Calculated properties

We ran r²SCAN+SOC on YRu2P2 [I4/mmm] (+1% uniaxial strain along [001]) and found that its DOS within ~0.2 eV of EF is 0.345 states/eV per atom, its E_strained − E_unstrained is 0.915 meV atom⁻¹ and its stress along the uniaxial loading direction (positive for tension) is 1.874 GPa.

We ran GGA-PBEsol on CoNiGeSi [P21/m] (-1% biaxial strain in the (010) plane) and found that its DOS within ~0.2 eV of EF is 0.359 states/eV per atom, its E_strained − E_unstrained is 1.096 meV atom⁻¹ and its average in-plane stress (σxx + σyy)/2 (tensile > 0) is -1.263 GPa.